Simulation summary

- a-HfO2 surface covered with fluorine at 6.7 atoms/nm², reaction [C2H6N]* + MoO2Cl2 → Cl* + [C2H6N]MoO2Cl at a full inhibitor layer of (dimethylamino)trimethylsilane (bound by SiMe3(NMe2) + F* → C2H6N* + SiC3H9F; 2.5 per nm²), less one molecule per cell,, 1.19 nm² cell: r2SCAN+rVV10 (remark: not checked against measurements; one patch of a glass that a learned potential made; the slab has a lower form) transition-state energy (relative to the separated reactants) 0.74 eV, activation barrier (from the adsorbed state) 2.17 eV
- TiN(100) (clean surface), reaction [C8H18O3P]* + Mo(CO)6 → [C8H18O3P]Mo(CO)5* + CO at a full inhibitor layer of octylphosphonic acid (bound by OctPO3H2 → PC8H18O3* + ½ H2; 5.0 per nm²), less one molecule per cell,, 1.78 nm² cell: r2SCAN+rVV10 (remark: not checked against measurements; from a constrained structure, not a true saddle) transition-state energy (relative to the separated reactants) 3.04 eV, activation barrier (from the adsorbed state) 3.64 eV
- clean (110) surface of tungsten, reaction MoOF4 → MoOF4* (between the inhibitors) at a full inhibitor layer of butanethiol (bound by BuSH → C4H9S* + ½ H2; 6.1 per nm²), less one molecule per cell,, 1.48 nm² cell: optB88-vdW//r2SCAN+rVV10 (remark: not checked against measurements; the reference layer relaxed to a lower form; the top may be a constrained point on the way into the layer) transition-state energy (relative to the separated reactants) -1.42 eV
- clean (111) surface of copper, reaction Hf(NMe2)4 → C8H23HfN4* + H* (by C-H scission; Hf(NMe2)4 = tetrakis(dimethylamido)hafnium) at a full inhibitor layer of isopropanol (bound by iPrOH → C3H7O* + ½ H2; 3.4 per nm²), 1.48 nm² cell: optB88-vdW//r2SCAN+rVV10 (remark: not checked against measurements) transition-state energy (relative to the separated reactants) 0.46 eV, activation barrier (from the adsorbed state) 1.29 eV, reaction energy (from the separated reactants to the adsorbed products) 0.37 eV